compound, space group, system, theory, remark, result, measured
O3-RhNaO2, "R-3m, No. 166", interstitial O, r2SCAN with HSE06 band edges, further charges may be stable, (0/1−) acceptor level above the valence band 3.00 eV; (0/1−) acceptor level below the conduction band 0.22 eV, -
BiHSe2O6, "Cc, No. 9", interstitial H, HSE06, -, (1+/1−) transition level above the valence band 3.01 eV; (1+/1−) transition level below the conduction band 1.87 eV, -
PtS, P42/m, interstitial Li, r2SCAN with HSE06 band edges, -, (1+/0) donor level above the valence band 1.21 eV; (1+/0) donor level below the conduction band 0.04 eV, -
Si2ON2, Cmc21, Nb on Si's site, DD-RSH-CAM, -, (1+/0) donor level above the valence band 3.85 eV; (1+/0) donor level below the conduction band 4.29 eV; (0/1−) acceptor level above the valence band 5.48 eV; (0/1−) acceptor level below the conduction band 2.65 eV; (1−/2−) double acceptor level above the valence band 7.28 eV; (1−/2−) double acceptor level below the conduction band 0.85 eV, -
zinc-blende GaP, "F-43m, No. 216", Si substituting for Ga, HSE06, -, (1+/0) donor level above the valence band 2.15 eV; (1+/0) donor level below the conduction band 0.12 eV, "GaP (zincblende, F-43m): defect level below the conduction band = 0.082 eV (for Si, donor), defect level below the conduction band = 82.1 meV (for Si, donor)"
α-quartz SiO2, -, N–H defect pair (N_O–H_i), r2SCAN, N_O–H_i(-2) is lower with its parts further apart, (0/2−) transition level above the valence band 6.50 eV, -
TiS2, "R-3m, No. 166", S vacancy defect, HSE06, further charges may be stable, (2+/1+) double donor level above the valence band 0.64 eV; (2+/1+) double donor level below the conduction band 0.02 eV; (1+/0) donor level above the valence band 0.66 eV; (1+/0) donor level below the conduction band 0.00 eV, -
Na2HfSi2O7, P-1, "N on O's site, site 2i at 0.22 0.61 0.83", r2SCAN with HSE06 band edges, further charges may be stable, (0/1−) acceptor level above the valence band 2.37 eV; (0/1−) acceptor level below the conduction band 4.11 eV, -
La4N2Se3, "C2/c, No. 15", C substituting for N, HSE06, -, (3+/2+) triple donor level above the valence band 1.58 eV; (3+/2+) triple donor level below the conduction band 0.81 eV, -
GaZn2O2N, "Cmc2_1, No. 36", F substituting for O, r2SCAN with HSE06 band edges, -, (1+/0) donor level above the valence band 2.61 eV; (1+/0) donor level below the conduction band 0.03 eV, -
AlZnLa3S7, "P6_3, No. 173", Zr substituting for La, HSE06, -, (1+/0) donor level above the valence band 2.24 eV; (1+/0) donor level below the conduction band 1.07 eV, -
Au2O3, "Fdd2, No. 43", "C substituting for O, 16b position, fractional coordinates 0.02, 0.33, 0.13", HSE06, further charges may be stable, (0/1−) acceptor level above the valence band 2.09 eV; (0/1−) acceptor level below the conduction band 0.43 eV, -
rock-salt BaS, -, N substituting for S, r2SCAN+rVV10 with HSE06 band edges, further charges may be stable, (2+/0) transition level above the valence band 0.99 eV; (2+/0) transition level below the conduction band 2.13 eV; (0/1−) acceptor level above the valence band 2.09 eV; (0/1−) acceptor level below the conduction band 1.03 eV, -
ZnGaInO4, "P2/m, No. 10", "W–H defect pair (W_In–H_i), modeled as an ordered alloy", r2SCAN, W_In–H_i(+4) may not be converged, (4+/3+) transition level above the valence band 0.98 eV, -
BeCd3Te4, "I-42m, No. 121", F substituting for Te, HSE06, -, (1+/1−) transition level above the valence band 1.25 eV; (1+/1−) transition level below the conduction band 0.82 eV, -
ZnMgTe2, "I-42d, No. 122", interstitial Te, HSE06, -, (2+/0) transition level above the valence band 0.28 eV; (2+/0) transition level below the conduction band 2.51 eV; (0/1−) acceptor level above the valence band 2.58 eV; (0/1−) acceptor level below the conduction band 0.21 eV; (1−/2−) double acceptor level above the valence band 2.61 eV; (1−/2−) double acceptor level below the conduction band 0.18 eV, -